Simulation summary

Calculations on Cs2LiRhF6 [P-3m1] (-1% uniaxial strain along [11-20]) with PET-MAD-S 1.6 (machine-learned potential) yield an energy relative to the unstrained cell of 0.207 meV/atom and a uniaxial stress, positive in tension of -0.396 GPa. With GGA-PBEsol, we obtain for BaLa5O8 [I-4] a formation energy of -3.13 eV/atom. Calculations on VPd3 [Pm-3m] (+1.5% uniaxial strain along [001]) with LDA (remark: doubtful) yield a mean Fermi velocity of 2.015 10⁵ m/s. Calculations on Mg2CuAlTe4 [I-42m, #121] with r²SCAN yield a mean electron effective mass of 0.18 m_e. Calculations on KCaNb2O6 [Cmmm, #65] with HSE yield a computed band gap of 0.00 eV. With PBEsol+DMFT, we obtain for TiCo4Cu [F-43m, #216] a largest lasting moment of a d shell in the paramagnet of 0.466 μB, a largest instantaneous moment of a d shell of 1.622 μB and a mass enhancement of the quasiparticles of 1.786. With GGA-PBEsol, we obtain for ScNiNO [Pmmm] a formation energy of -1.47 eV/atom. With r²SCAN, we obtain for In2FeCo9N3 [P-3m1] a volume of 10.9 Å³/atom. With BEEF-vdW, we obtain for Mg2In2O3Te2 [P-3m1] a computed band gap of 0.00 eV. With LDA, we obtain for SnTiCl6 [Fm-3m, #225] (remark: without LO-TO splitting) a highest zone-center phonon frequency of 354 cm-1. With r²SCAN, we obtain for CuHg2InS4 [Cm, #8] (-3.6% biaxial strain in the (100) plane) a computed band gap of 0.00 eV. Calculations on NiAs-type PtSn (+2.25% biaxial strain in the (11-20) plane) with HSE yield a computed band gap of 0.00 eV. In experiments on unstrained PtSn (B8_1, P63/mmc), the band gap is 0 eV (a metal, no gap). With LDA, we obtain for As4S2TeSeCl4 [Cm, #8] a mean electron effective mass of 0.49 m_e. With M11-L, we obtain for MnFe3N4 [Fmm2] a computed band gap of 0.00 eV. Calculations on Ca2ZrSnS6 [P2_1/c, #14] (+1.6% biaxial strain in the (001) plane) with HSE06@PBE yield a computed smallest direct gap of 1.414 eV. With GGA-PBEsol, we obtain for BeCd4S5 [I-4, #82] (+1.5% biaxial strain in the (001) plane) a mean electron effective mass of 0.16 m_e. With PBEsol+SOC, we obtain for CoCu15 [P-6m2, #187] a computed band gap of 0.00 eV. With LAK, we obtain for MgSc2Ge2 [P4/mbm, #127] a density of states within about 0.2 eV of the Fermi level of 0.273 states/eV per atom. With MACE-MPA-0 (machine-learned potential), we obtain for Sr2CuNiO3Se [P4/nmm, #129] an elastic constant C44 of 22.12 GPa, a Poisson's ratio (Hill average) of 0.286, a longitudinal speed of sound in a polycrystal of 4.423 km/s, a transverse speed of sound in a polycrystal of 2.421 km/s and an elastic Debye temperature of 316.4 K. Calculations on ErFeGa5 [P4/mmm, #123] with HSE03 yield a density of states within about 0.2 eV of the Fermi level of 0.369 states/eV per atom, a spin polarisation near the Fermi level of -5.56 % and a largest spin moment on one atom of 3.009 μB. Calculations on Ti5Al3C [P63/mcm] with PET-OMAD-S (machine-learned potential) yield a lowest optical phonon at the zone centre (negative if imaginary) of 57.95 cm⁻¹. With PBEsol+SOC, we obtain for ZrCo2P2 [I4/mmm, #139] a net magnetic moment of 0.20 μB/atom. Calculations on La2Hf2O5Se2 [I4/mmm, #139] (-1.5% biaxial strain in the (001) plane) with GGA-PBEsol yield a mean electron effective mass of 0.53 m_e. With r²SCAN, we obtain for CsCNS [Pbcm, #57] a mean electron effective mass of 1.01 m_e. With r2SCAN-L, we obtain for W2Mo3Ni [Pmmm, #47] (remark: doubtful: it includes the strain energy of another functional's geometry) a formation energy of 0.35 eV/atom. With HSE06+D3, we obtain for ZrSnPtS6 [P3m1, #156] (+1% biaxial strain in the (0001) plane, other dimensions held) a computed band gap of 1.44 eV. With TM, we obtain for Zr4C3P [R-3m, #166] a density of states within about 0.2 eV of the Fermi level of 0.166 states/eV per atom. With sX-LDA, we obtain for ordered Hf0.75Zr0.25S1.25Te0.75 [P3m1, #156] (+2.4% biaxial strain in the (0001) plane) (remark: doubtful: the gap is so narrow that the bands may be crossed or inverted) a computed band gap of 0.13 eV. With HISS+SOC, we obtain for LaYSbBi [R3m, #160] a computed band gap of 0.00 eV. With r²SCAN, we obtain for CrGa3 [I4/mmm, #139] (remark: not the ground state) a density of states within about 0.2 eV of the Fermi level of 0.332 states/eV per atom, a spin polarisation near the Fermi level of 1.09 % and a largest spin moment on one atom of 2.954 μB. Calculations on Sc3Ti2N4 [R-3m, #166] (on the lattice of Sc3Zr2N4) with PBEsol+DMFT yield a largest lasting moment of a d shell in the paramagnet of 0.121 μB, a largest instantaneous moment of a d shell of 1.405 μB and a mass enhancement of the quasiparticles of 1.112. With PBE0, we obtain for ScAgCu2F8 [I-4, #82] (+3.6% biaxial strain in the (001) plane) a computed band gap of 4.04 eV.